Computed values

| compound | space group | case | theory | result |
|---|---|---|---|---|
| BaW2O6 | No. 12 | gap: G0W0 | the Bethe-Salpeter equation (on r2SCAN's bands, from G0W0's gap) | theoretical lowest dipole-allowed excitonic transition energy (using the G_0W_0 gap) 2.15 eV |
| SrHgSiSe4 | No. 40 | - | r2SCAN+rVV10 | V/N 27.2 A^3/atom |